Calculations on cubic BN, doped with 10^18.5 cm⁻³ Be, grown at 1700 °C with anion share 1 with our DFT code (r2SCAN) (remark: in holes, at the solubility limit) yield a log10 doping limit (cm⁻³) of 19.56. Calculations on Ga-doped Si (10^19.8 cm⁻³) grown at 650 °C with our DFT code (r2SCAN) (remark: in holes, at the solubility limit) yield a log10 doping limit (cm⁻³) of 19.54. With VASP (PBEsol with hybrid band edges), we obtain for aluminum-doped 4H-SiC with a doping concentration of 10^17 cm⁻³, annealed at 1200 °C after growth at 1700 °C, an anion share of 1 and a hydrogen pressure of 10^−1 bar (remark: hydrogen from H2 or its compound with the anion, whichever gives it the lower chemical potential; in holes, at the solubility limit) a log10 doping limit (cm⁻³) of 17.19. Calculations on GaSb with 40% AlSb, doped with 10^18.9 cm⁻³ Zn, grown at 440 °C with anion share 0.5 and 10^−3 bar of hydrogen, annealed at 350 °C with VASP (PBEsol) (remark: in holes, at the solubility limit) yield a log10 doping limit (cm⁻³) of 20.36. Calculations on MoSe2–MoS2 alloy (40% MoS2) doped with Ta to 10^20.7 cm⁻³, grown at 1100 °C, anion share 0.3 and a hydrogen partial pressure of 10^−4 bar, with a post-growth anneal at 675 °C with our DFT code (r2SCAN) (remark: hydrogen from H2 or its compound with the anion, whichever gives it the lower chemical potential; in holes, at the solubility limit) yield a log10 doping limit (cm⁻³) of 20.95. Calculations on WS2, doped with 10^17.6 cm⁻³ Nb, grown at 1100 °C with anion share 0.8 with VASP (PBEsol with hybrid band edges) (remark: in holes, at the solubility limit) yield a log10 doping limit (cm⁻³) of 20.50. With HSE06 defect energies with mass action, we obtain for niobium-doped WS2 containing 5 mol% MoS2, with a dopant concentration of 10^20.25 cm⁻³, grown at 900 °C and anion share 0.7 (remark: in holes, at the solubility limit) a log10 doping limit (cm⁻³) of 20.42. With VASP (PBEsol), we obtain for GaAs, doped with 10^19.7 cm⁻³ Be, grown at 900 °C with anion share 0.7 and 10^−1 bar of hydrogen, annealed at 400 °C (remark: in holes, at the solubility limit) a log10 doping limit (cm⁻³) of 20.89. Calculations on aluminum-doped 4H-SiC with a doping concentration of 10^20.4 cm⁻³, grown at 2200 °C, an anion share of 1 and a hydrogen pressure of 10^−0.5 bar with VASP (PBEsol with hybrid band edges) (remark: hydrogen from H2 or its compound with the anion, whichever gives it the lower chemical potential; in holes, at the solubility limit) yield a log10 doping limit (cm⁻³) of 18.02. With HSE (25% exact exchange in Si, 33% in Ge) defect energies with mass action, we obtain for Ga-doped Ge (10^20.5 cm⁻³) grown at 900 °C (remark: in holes, at the solubility limit) a log10 doping limit (cm⁻³) of 20.72. With VASP (PBEsol with hybrid band edges), we obtain for GaSb (dopant: Zn, doping density: 10^19/cm³, growth: 700 °C at anion share 1) (remark: in holes, at the solubility limit) a log10 doping limit (cm⁻³) of 20.49. Calculations on ZnTe (dopant: As, doping density: 10^16.75/cm³, growth: 750 °C at anion share 0.35) with HSE (33% exact exchange) defect energies in mass action (remark: in holes, at the solubility limit) yield a log10 doping limit (cm⁻³) of 19.08. With our DFT code (r2SCAN), we obtain for BP, doped with 10^18 cm⁻³ Be, grown at 1100 °C with anion share 0.5 and 10^−1 bar of hydrogen, annealed at 700 °C (remark: in holes, at the solubility limit) a log10 doping limit (cm⁻³) of 19.13. Calculations on germanium-doped GaAs containing 5 mol% GaP, with a dopant concentration of 10^17.9 cm⁻³, grown at 1000 °C and anion share 0 with our DFT code (r2SCAN) (remark: in holes, at the solubility limit) yield a log10 doping limit (cm⁻³) of 20.40. With our DFT code (r2SCAN), we obtain for GaP grown in a hydrogen ambient (10^−2 bar, 1000 °C, anion share 0) with Mg at a doping level of 10^18.1 cm⁻³ and given a post-growth anneal at 500 °C (remark: in holes, at the solubility limit) a log10 doping limit (cm⁻³) of 18.78. Calculations on GaSe (dopant: Zn, doping density: 10^17.6/cm³, growth: 900 °C at anion share 1) with VASP (PBEsol with hybrid band edges) (remark: in holes, at the solubility limit) yield a log10 doping limit (cm⁻³) of 15.69. With our DFT code (r2SCAN), we obtain for SnS co-doped with 10^19.43 cm⁻³ Na and 10^19.4 cm⁻³ Pb and grown at 300 °C with an anion share of 1 (remark: in holes, at the solubility limit) a log10 doping limit (cm⁻³) of 20.10. Calculations on C-doped GaAs (10^15.5 cm⁻³) grown at 550 °C with an anion share of 0.42 with VASP (PBEsol) (remark: in holes, at the solubility limit) yield a log10 doping limit (cm⁻³) of 16.40. With HSE (33% exact exchange) defect energies in mass action, we obtain for GaAs (dopant: Zn, doping density: 10^18/cm³, growth: 650 °C at anion share 0.5) (remark: in holes, at the solubility limit) a log10 doping limit (cm⁻³) of 19.61. With our DFT code (r2SCAN), we obtain for WSe2 grown in a hydrogen ambient (10^−3.5 bar, 1000 °C, anion share 0.3) with Nb at a doping level of 10^19.5 cm⁻³ and given a post-growth anneal at 425 °C (remark: in holes, at the solubility limit) a log10 doping limit (cm⁻³) of 21.02. Calculations on CuScO2 doped to 10^19 cm⁻³ with magnesium and prepared at a growth temperature of 780 °C, a copper share of 1 and an anion share of 0.75 with HSE06 defect energies in mass-action equilibrium (remark: in holes, at the solubility limit) yield a log10 doping limit (cm⁻³) of 18.50. With our DFT code (r2SCAN), we obtain for SnS (dopant: Li, doping density: 10^18.82/cm³, growth: 350 °C at anion share 1) (remark: in holes, at the solubility limit) a log10 doping limit (cm⁻³) of 20.27. With HSE (33% exact exchange) defect energies in mass action, we obtain for SnSe (dopant: Na, doping density: 10^20.25/cm³, growth: 495 °C at anion share 0.7) (remark: in holes, at the solubility limit) a log10 doping limit (cm⁻³) of 19.57. With our DFT code (r2SCAN), we obtain for MoS2 (dopant: Nb, doping density: 10^19.5/cm³, growth: 1100 °C at anion share 1) (remark: in holes, at the solubility limit) a log10 doping limit (cm⁻³) of 20.71. With our DFT code (r2SCAN), we obtain for WS2–WSe2 alloy (10% WSe2) doped with Nb to 10^20.56 cm⁻³, grown at 1100 °C, anion share 0.77 and a hydrogen partial pressure of 10^−4 bar, with a post-growth anneal at 550 °C (remark: hydrogen from H2 or its compound with the anion, whichever gives it the lower chemical potential; in holes, at the solubility limit) a log10 doping limit (cm⁻³) of 20.88. With VASP (PBEsol), we obtain for ZnTe with 5% CdTe, doped with 10^19.3 cm⁻³ P, grown at 1000 °C with anion share 0.4 (remark: in holes, at the solubility limit) a log10 doping limit (cm⁻³) of 20.19. Calculations on ZnTe (dopant: P, doping density: 10^17/cm³, growth: 700 °C at anion share 0.4) with our DFT code (r2SCAN) (remark: in holes, at the solubility limit) yield a log10 doping limit (cm⁻³) of 19.84. With HSE06 defect energies in mass action, we obtain for InSe (dopant: Cd, doping density: 10^17.6/cm³, growth: 650 °C at anion share 0.85) (remark: in holes, at the solubility limit) a log10 doping limit (cm⁻³) of 16.74. Calculations on diamond (C) containing 10^20.03 B atoms/cm³ after growth at 1700 °C with HSE (25% exact exchange, 33% in cubic BN) defect energies in mass action (remark: in holes, at the solubility limit) yield a log10 doping limit (cm⁻³) of 18.43. With our DFT code (r2SCAN, Freysoldt), we obtain for AlGaN of 33% aluminum composition grown at 1200 °C and Δμ(N) = −1 eV with 10^19.3 silicon atoms per cm³ (remark: the most electrons that any dose of the donor gives) a log10 doping limit (cm⁻³) of 20.01. Calculations on GaP, doped with 10^18.95 cm⁻³ Be, grown at 1000 °C with anion share 0.45 with our DFT code (r2SCAN) (remark: in holes, at the solubility limit) yield a log10 doping limit (cm⁻³) of 20.29. With our DFT code (r2SCAN), we obtain for CuGaSe2, doped with 10^16 cm⁻³ Be, grown at 950 °C with anion share 0.62 and copper share 1 (remark: in holes, at the solubility limit) a log10 doping limit (cm⁻³) of 21.05.